| Formula | System | Method | Remark | Result |
|---|---|---|---|---|
| unmodified (101̄0) surface of B4-type (wurtzite) ZnO | ligand transfer O* + BF3 → O-BF2* + F*, which hands F to a top Zn atom (originally bonded to 3 O), A = 1.34 nm² per surface cell | r2SCAN+rVV10 | the saddle covers only a later part of the step | ZPE correction to the transition-state energy (vs. separated reactants) 0.01 eV |
| Si₃₂P₄O₇₄ model of phosphosilicate glass with one phosphorus atom per eight silicon atoms | reaction P-O + H2S → P-SH + H-O of one molecule with one P-O bond, at a representative 1.56 Å P–O bond, attacked P coordinated by 4 O, leaving O by 1 P and 1 Si, P–O–Si angle 153° | r2SCAN+rVV10 | the glass is a bond-switching model; other bonds change too; the highest of 2 saddles; a higher saddle may lie on the way | change in zero-point energy from the isolated gas molecule and empty glass to the transition state 0.10 eV |
| amorphous H₁₂Si₁₀₈ (a-Si:H, 10 at.% H) | reaction Si-Si + H2S → Si-SH + H-Si of one molecule with one Si-Si bond, one 2.29 Å bond taken as representative, with the attacked Si bonded to 1 H and 3 Si and the leaving Si bonded to 4 Si at angles of 103°, 113° and 123° to the bond | r2SCAN+rVV10 | a learned potential made the glass; some cells of the glass have a lower form; the attacked bond doesn't fully break | change in zero-point energy from the isolated gas molecule and empty glass to the transition state -0.07 eV |
| a-Zr₂Al₂O₇ | reaction Zr-O + NH3 → Zr-NH2 + H-O of one molecule with one Zr-O bond, for a single typical 2.17 Å bond, target Zr 8-fold coordinated by O, leaving O attached to 1 Al and 2 Zr at 97° and 112° to the bond | r2SCAN+rVV10 | a learned potential made the glass; other bonds change too; the attacked bond doesn't fully break | change in zero-point energy from the isolated gas molecule and empty glass to the transition state 0.08 eV; ZPE(products) − ZPE(free reactant molecule) − ZPE(empty glass) 0.18 eV |
| a-ZnSnO₃ | reaction Sn-O + H2 → Sn-H + H-O of one molecule with one Sn-O bond, local environment of one typical 2.09 Å bond: 6 O around the attacked Sn, 2 Sn and 1 Zn around the leaving O, whose remaining bonds make 98° and 108° with that bond | r2SCAN+rVV10 | a learned potential made the glass; other bonds change too; reducing the cations instead may be far more favourable | change in zero-point energy from the isolated gas molecule and empty glass to the transition state 0.11 eV; ZPE(products) − ZPE(free reactant molecule) − ZPE(empty glass) 0.24 eV |
| amorphous GeO2 | reaction Ge-O + HCl → Ge-Cl + H-O of one molecule with one Ge-O bond, at one 1.74 Å bond picked for a low product, with the attacked Ge bonded to 4 O, and the leaving O to 2 Ge at an angle of 136° to the bond | r2SCAN+rVV10 | a learned potential made the glass; the attacked bond doesn't fully break | change in zero-point energy from the isolated gas molecule and empty glass to the transition state -0.01 eV; ZPE(products) − ZPE(free reactant molecule) − ZPE(empty glass) 0.14 eV |
| a-GeS₂ | reaction S-S + CH3OH → S-OCH3 + H-S of one molecule with one S-S bond, one selected 2.06 Å bond with a low TS, the attacked S bonded to 1 S and 1 Ge, the leaving S bonded to 1 S and 1 Ge at 100° to the bond | r2SCAN+rVV10 | a learned potential made the glass; other bonds change too; the highest of 2 saddles; a higher saddle may lie on the way | change in zero-point energy from the isolated gas molecule and empty glass to the transition state -0.06 eV |
| Si₂₇C₁₈O₄₅H₅₄ model of porous organosilicate glass (SiCOH) with two methyls for every three silicon atoms | reaction Si-O + H2S → Si-SH + H-O of one molecule with one Si-O bond, scission of a representative 1.62 Å bond, with 3 O and 1 C around the attacked silicon and 2 Si subtending 141° at the leaving oxygen | r2SCAN+rVV10 | the glass is a bond-switching model; rough, as the saddle's unstable mode wasn't resolved | change in zero-point energy from the isolated gas molecule and empty glass to the transition state 0.08 eV |
| pristine bixbyite In₂O₃(111) surface | ligand transfer O* + SOF2 → O-SOF* + F*, which hands F to a top In atom (originally bonded to 5 O), A = 1.78 nm² per surface cell | r2SCAN+rVV10 | - | ZPE correction to the transition-state energy (vs. separated reactants) 0.01 eV; ZPE correction to the reaction energy (separated reactants → product) 0.04 eV |
| amorphous SrTiO3 | reaction Ti-O + H2 → Ti-H + H-O of one molecule with one Ti-O bond, at one 1.98 Å bond picked for a low transition state, with the attacked Ti bonded to 5 O, and the leaving O to 3 Ti and 1 Sr at angles of 96°, 107° and 156° to the bond | r2SCAN+rVV10 | a learned potential made the glass; other bonds change too; reducing the cations instead may be far more favourable; the attacked bond doesn't fully break | change in zero-point energy from the isolated gas molecule and empty glass to the transition state 0.11 eV; ZPE(products) − ZPE(free reactant molecule) − ZPE(empty glass) 0.21 eV |
| non-crystalline SiOₓ of composition x = 1.5 (Si₄₄O₆₆ cell) | reaction Si-O + NH3 → Si-NH2 + H-O of one molecule with one Si-O bond, one typical bond, r = 1.61 Å, θ(Si–O–Si) = 165°, nearest neighbors of attacked Si: 4 O, of leaving O: 2 Si | r2SCAN+rVV10 | the glass is a bond-switching model | change in zero-point energy from the isolated gas molecule and empty glass to the transition state 0.08 eV |
| α-cristobalite SiO2(101) with 4.9 NH2 per nm² | etch step (*O)SiF3 + HCl(g) → *OH + SiClF3(g) (HCl breaking the last Si-O back bond; once the site has reacted with 2 HF), 1.63 nm² cell | r2SCAN+rVV10 | the surface is metastable, as it has a lower form | zero-point energy correction to the TS energy with respect to the isolated reactants 0.04 eV; ZPVE term in ΔE_r (sep. reactants → sep. products) 0.11 eV |
| amorphous WO3 | reaction W-O + HCl → W-Cl + H-O of one molecule with one W-O bond, at one 1.81 Å bond picked as typical, with the attacked W bonded to 4 O, and the leaving O to 2 W at an angle of 124° to the bond | r2SCAN+rVV10 | a learned potential made the glass; its cells are open ones, with large voids; the attacked bond doesn't fully break | change in zero-point energy from the isolated gas molecule and empty glass to the transition state 0.00 eV; ZPE(products) − ZPE(free reactant molecule) − ZPE(empty glass) 0.15 eV |
| a-CaMgSi₂O₆ | reaction Si-O + NH3 → Si-NH2 + H-O of one molecule with one Si-O bond, local environment of one typical 1.68 Å bond: 4 O around the attacked Si, 2 Si and 1 Mg around the leaving O, whose remaining bonds make 96° and 126° with that bond | r2SCAN+rVV10 | a learned potential made the glass; other bonds change too; rough, as the saddle's unstable mode wasn't resolved; includes a lasting rearrangement of the glass | change in zero-point energy from the isolated gas molecule and empty glass to the transition state 0.03 eV |
| Si-rich a-SiN:H with 13 at.% H (Si₅₂N₅₆H₁₆ model) | reaction Si-Si + HCl → Si-Cl + H-Si of one molecule with one Si-Si bond, one 2.43 Å Si–Si bond picked for a low transition state, attacked Si bonded to 3 N and 1 Si, leaving Si bonded to 1 H, 2 N and 1 Si at 106°, 110° and 117° to the bond | r2SCAN+rVV10 | the glass is a bond-switching model; the highest of 2 saddles; the attacked bond doesn't fully break; a higher saddle may lie on the way | change in zero-point energy from the isolated gas molecule and empty glass to the transition state -0.01 eV |